First-principles data

WMoTe4, sheet, +1.6% biaxial strain in its plane / PET-OMat-S (machine-learned potential) (remark: without LO-TO splitting) / highest optical phonon frequency at Γ: 276 cm-1
SnHfS3 in Pnma, -3% uniaxial strain along [010], other dimensions held / SevenNet-l3i5 (machine-learned potential) / energy difference ΔE with respect to the unstrained lattice: 6.117 meV per atom / longitudinal stress in uniaxial tension (+) or compression (−): -2.676 GPa
La₂BiSb₃ in Aem2 / LDA (remark: doubtful) / DOS within ~0.4 eV of EF: 0.410 states/eV per atom
Al4Te2SeS in P3m1, at 8 GPa / MACE-MPA-0+D3(BJ) (machine-learned potential) / lowest zone-centre optic mode frequency (negative when imaginary): 37.91 cm-1